{"formula": "rock salt SrS", "sg": "#225", "xc": "rev-vdW-DF2", "bulk modulus B0 [GPa]": 52, "expt.": "bulk modulus = 58 GPa"}
{"formula": "tetragonal ordered Ba0.25Ca0.75MgPH", "sg": "#107", "xc": "PET-OMat-S (machine-learned potential)", "bulk modulus B0 [GPa]": 43}
{"formula": "monoclinic Sc3SiTe2", "sg": "#12", "xc": "DFT-PBEsol", "bulk modulus B0 [GPa]": 73}
{"formula": "monoclinic ordered Ta0.5Nb0.5CrMo4", "sg": "#12", "xc": "DFT-PBEsol", "bulk modulus B0 [GPa]": 259}
{"formula": "orthorhombic BiNi4Zr3AsSb2", "sg": "#23", "xc": "SevenNet-0 (machine-learned potential)", "bulk modulus B0 [GPa]": 117}
{"formula": "tetragonal ZnSr2Ba2", "sg": "#139", "xc": "PET-OMAD-S (machine-learned potential)", "bulk modulus B0 [GPa]": 13}
{"formula": "tetragonal InAu2Pd", "sg": "#119", "xc": "PET-OMAD-S (machine-learned potential)", "bulk modulus B0 [GPa]": 147}
{"formula": "orthorhombic AuKRbBr4", "sg": "#47", "xc": "DFT-PBEsol", "bulk modulus B0 [GPa]": 12}
{"formula": "tetragonal Zr2Hf3C2N3", "sg": "#107", "xc": "SevenNet-0 (machine-learned potential)", "bulk modulus B0 [GPa]": 243}
{"formula": "monoclinic Hf5Te6Se2", "sg": "#12", "xc": "MACE-MPA-0 (machine-learned potential)", "bulk modulus B0 [GPa]": 47}
{"formula": "monoclinic Bi2AgF8", "sg": "#12", "xc": "DFT-PBEsol", "bulk modulus B0 [GPa]": 51}
{"formula": "Ra2TlTaO6", "sg": "Fm-3m", "xc": "DFT-PBEsol", "bulk modulus B0 [GPa]": 138}
{"formula": "orthorhombic PbGe4", "sg": "#44", "xc": "PET-OMAD-S (machine-learned potential)", "bulk modulus B0 [GPa]": 51}
{"formula": "tetragonal Ni3CoSc4", "sg": "#123", "xc": "DFT-PBEsol", "bulk modulus B0 [GPa]": 120}
{"formula": "tetragonal ordered CdSe0.8Te0.2", "sg": "#82", "xc": "DFT-PBEsol", "bulk modulus B0 [GPa]": 50}
{"formula": "Zn2PCl", "sg": "I-42d", "xc": "DFT-r2SCAN", "bulk modulus B0 [GPa]": 50}
{"formula": "trigonal AgCsTeCl6", "sg": "#149", "xc": "DFT-PBEsol", "bulk modulus B0 [GPa]": 13}
{"formula": "Ta5WMo6", "sg": "Immm", "xc": "EAM (force field)", "bulk modulus B0 [GPa]": 230}
{"formula": "monoclinic MgCa5Te5S", "sg": "#8", "xc": "SevenNet-l3i5 (machine-learned potential)", "bulk modulus B0 [GPa]": 36}
{"formula": "rhombohedral AlLuMgO4", "sg": "#160", "xc": "SevenNet-l3i5 (machine-learned potential)", "bulk modulus B0 [GPa]": 155}
{"formula": "PdAu5In2", "sg": "Pbam", "xc": "DFT-PBEsol", "bulk modulus B0 [GPa]": 148}
{"formula": "tetragonal AlZn3La", "sg": "#107", "xc": "SevenNet-l3i5 (machine-learned potential)", "bulk modulus B0 [GPa]": 60}
{"formula": "Zr4S3OH4Br4", "sg": "R3m", "xc": "SevenNet-l3i5+D3(BJ) (machine-learned potential)", "bulk modulus B0 [GPa]": 48}
{"formula": "Fe2CoNi3", "sg": "P-3m1", "xc": "DFT-PBEsol", "bulk modulus B0 [GPa]": 213}